r2SCAN+rVV10 with HSE06 band edges predicts that a N(Se) center in In4CdP4Se [R3m, No. 160] (growth conditions most conducive to defect formation) has a formation energy (charge 0, Fermi level at VBM) of 2.70 eV and a formation energy (charge -1, Fermi level at VBM) of 2.76 eV.

r2SCAN+rVV10 with HSE06 band edges gives a V(Cd) center in ordered Mg0.5Cd0.5Te0.25Se0.75 [C2, No. 5] a N_unpaired (q = +2) of 0.00, a N_unpaired (q = -1) of 1 and a N_unpaired (q = -2) of 0.00.

r²SCAN gives the (0001) facet of MoZnN2 [P63mc, No. 186] (N-terminated, with Mo beneath and, on the other side, Zn-terminated, with N beneath) a surface energy averaged over both terminations of 2.19 J m-2 and an average of the principal surface stresses (mean of both faces, tension positive) of 0.1 N/m.

r2SCAN with HSE06 band edges predicts that a W(Nb) center in M-NbYO4 has a N_unpaired (q = +1) of 0.00, a N_unpaired (q = 0) of 1 and a N_unpaired (q = -1) of 2.